DD-r²SCAN predicts that Sn on Ga's site next to W on In's site in InGaZnO4 [P2/m] (with its cations ordered, on the In site with 6 O neighbours at a mean 2.19 Å, net spin 1 μB at charge +3 and 2 μB at charge +2) (remark: the same atoms are lower as another defect; the pair isn't bound at some charges; such values missed their lab check) has a reorganization energy in charge state +3, from the optimized geometry of charge state +2 of 1.01 eV, a Huang–Rhys factor in charge state +3, starting from the geometry of charge state +2 of 28, an effective mode energy in charge state +3, one-dimensional +3/+2 configuration coordinate of 31 meV, a reorganization energy in charge state +2, from the optimized geometry of charge state +3 of 1.06 eV, a Huang–Rhys factor in charge state +2, starting from the geometry of charge state +3 of 30 and an effective mode energy in charge state +2, one-dimensional +3/+2 configuration coordinate of 30 meV.